Calculated properties

- ZrCo3B2 [P6/mmm, No. 191]: r²SCAN (remark: doubtful: it includes the strain energy of another functional's geometry) formation enthalpy -0.50 eV per atom